Simulation summary

Within HSE06 hybrid DFT, the Al–C complex (Al$_{Si}$–C$_{Si}$) in beta-trisilicon tetranitride (No. 176) (remark: the host may rearrange around Al_Si–C_Si(+1)) is found to have a binding energy E$_b$ for Fermi level at the valence band maximum (energy cost of separating the pair) of 0.63 eV.